Simulation summary

GGA-PBEsol run on AlInCdO4 (space group R3m), +0.75% biaxial strain parallel to (0001) (remark: without LO-TO splitting) finished: highest zone-center phonon = 676 cm-1
GGA-PBE run on PbZrO3 (space group P4mm), +1.2% biaxial strain in the (100) plane finished: energy relative to the unstrained cell = 2.610 meV/atom, mean in-plane stress, positive in tension = 2.211 GPa